Compound; System; Method; Remark; Common logarithm of the high-pressure limiting rate coefficient in cm³ molecule⁻¹ s⁻¹ at 100 °C; Common logarithm of the high-pressure limiting rate coefficient in cm³ molecule⁻¹ s⁻¹ at 200 °C; Common logarithm of the high-pressure limiting rate coefficient in cm³ molecule⁻¹ s⁻¹ at 300 °C; Common logarithm of the high-pressure limiting rate coefficient in cm³ molecule⁻¹ s⁻¹ at 400 °C
gas-phase ligand exchange Ni(CH2CHCH2)Cp + AlH3 → NiH(CH2CHCH2) + AlH2Cp; -; transition-state theory with Eckart tunneling on PBE0-D3(BJ)//ωB97X-D3(BJ); "not checked against measurements; in ωB97M-V at 300 °C it's limited by the products' separation, so only an upper bound; overstated, as the saddle lies below the reactants"; -22.6; -19.3; -17.1; -15.6
gas-phase reaction MoOCl4 + SiH3OH → Mo(OSiH3)(OH)Cl4; "second reactant: a molecular model of a lone silanol, in its smallest model; surface modeled: silica"; transition-state theory with Eckart tunneling on ωB97M-V//ωB97X-D3(BJ) (ωB97X-V for some structures); not checked against measurements; -29.3; -26.2; -24.2; -22.7
addition channel of the gas-phase WOF₄ + N₂H₄ reaction leading to W(NH₂NH)(OH)F₄; -; transition-state theory with Eckart tunneling on PBE0-D3(BJ)//ωB97X-D3(BJ); "not checked against measurements; may be far slower at low pressure"; -19.3; -18.6; -17.9; -17.5
reaction of MoBr₄ with HI to form MoBr₃I and HBr in the gas phase; -; transition-state theory with Eckart tunneling on r2SCAN-D4//ωB97X-D3(BJ); the same calculation in ωB97M-V missed its lab check on rates; -21.0; -19.2; -18.1; -17.2
gas-phase reaction Ru(cyclo[CHCHCHCHN])(EtCp) + Si(OH)(NH2)3 → Ru(OSi(NH2)3)(EtCp) + cyclo[CHCHCHCHNH]; "second reactant: a molecular model of a silanol on nitride; surface modeled: silicon nitride"; transition-state theory with Eckart tunneling on r2SCAN-D4//ωB97X-D3(BJ); "not checked against measurements; another of the model's groups binds in the highest saddle, which may lie too low; part of the path wasn't followed, so the barrier may be higher"; -25.2; -23.3; -22.1; -21.3
addition channel of the gas-phase OsO₄ + HCHO reaction leading to OsO₂(HCOO)(OH); -; transition-state theory with Eckart tunneling on r2SCAN-D4//ωB97X-D3(BJ); "not checked against measurements; may be far slower at low pressure"; -22.4; -20.5; -19.2; -18.2
the gas-phase reaction Si(CH3)3(OCH3) + cyclo[OSiH2OSiH2] → Si(CH3)3(OSiH2OSiH2OCH3); "second reactant: a molecular model of a siloxane ring of two Si; surface modeled: silica"; transition-state theory with Eckart tunneling on r2SCAN-D4//ωB97X-D3(BJ); not checked against measurements; -20.3; -19.4; -18.8; -18.3
gas-phase reaction Ru(chd)(CO)2 + Si(NH2)4 → RuH(NHSi(NH2)3)(chd)(CO)2; "second reactant: a molecular model of an amino group; surface modeled: silicon nitride; chd: 1,3-cyclohexadiene"; transition-state theory with Eckart tunneling on r2SCAN-D4//ωB97X-D3(BJ); not checked against measurements; -26.2; -24.0; -22.6; -21.5
gas-phase reaction Ru(cyclo[CHCHCHCHN])(EtCp) + Si(OH)4 → Ru(cyclo[CHCHCHCHN])(OSi(OH)3) + EtCpH; "second reactant: a molecular model of a silanol, in a model with no Si-H; surface modeled: silica; EtCpH: 1-ethylcyclopentadiene"; transition-state theory with Eckart tunneling on PBE0-D3(BJ)//ωB97X-D3(BJ); not checked against measurements; -41.8; -34.9; -31.0; -28.7
the gas-phase reaction Ru(dmbd)(CO)2 + C6H5OH → RuH(OC6H5)(dmbd)(CO)2; "second reactant: a molecular model of a phenolic hydroxyl; surface modeled: an oxidised carbon mask, or a resist; dmbd: 2,3-dimethylbutadiene"; transition-state theory with Eckart tunneling on PBE0-D3(BJ)//ωB97X-D3(BJ); "not checked against measurements; part of the path wasn't followed, so the barrier may be higher"; -26.8; -24.6; -23.2; -22.1
gas-phase abstraction Ru(PhEt)(chd) + OH → Ru(cyclo[C(CHCH3)CHCHCHCHCH])(chd) + H2O; PhEt: ethylbenzene, chd: 1,3-cyclohexadiene; transition-state theory with Eckart tunneling on ωB97M-V//ωB97X-D3(BJ); "not checked against measurements; in ωB97M-V at 300 °C it's limited by collisions, so only an upper bound; overstated, as the saddle lies below the reactants; a second search found a slower path, over a saddle"; -9.3; -9.2; -9.4; -9.6
ligand-exchange pathway from ScCl₃ + SiH₂Cl₂ to ScHCl₂ + SiHCl₃ in the gas phase; -; transition-state theory with Eckart tunneling on PBE0-D3(BJ)//ωB97X-D3(BJ); "not checked against measurements; in ωB97M-V at 300 °C it's limited by the products' separation, so only an upper bound"; -27.0; -23.1; -20.6; -18.8